1. V3NiGa4 in Pmn21: r²SCAN ΔH$_f$ -0.24 eV/atom
2. Ni$_2$Mn in Cmcm: r²SCAN ΔH$_f$ -0.16 eV/atom
3. Bi2MnPtO8 in Cmmm: r²SCAN ΔH$_f$ -1.09 eV/atom
4. KMnCl$_3$·2H$_2$O in P-1: r2SCAN+U ΔH$_f$ -1.47 eV/atom
5. Ag2AuNpO6 in C2/m: r²SCAN ΔH$_f$ -1.28 eV/atom
6. NiTa$_2$TeSe$_4$ in Cmcm: r2SCAN+rVV10 ΔH$_f$ -0.74 eV/atom
7. IrRhRuTa in Pmmm: r²SCAN ΔH$_f$ -0.56 eV/atom
8. Mn$_2$AsO$_6$ in P4$_2$/mnm: r2SCAN+U ΔH$_f$ -1.71 eV/atom
9. Te$_2$O$_3$F$_3$ in R-3: r2SCAN+rVV10 ΔH$_f$ -1.58 eV/atom
10. Sc4SnCSb in Cmcm: r²SCAN ΔH$_f$ -0.93 eV/atom
11. MoVHf in Imma: r²SCAN ΔH$_f$ -0.14 eV/atom
12. In$_2$Zn$_2$Sr$_3$Ge$_4$ in P-3m1: r²SCAN ΔH$_f$ -0.53 eV/atom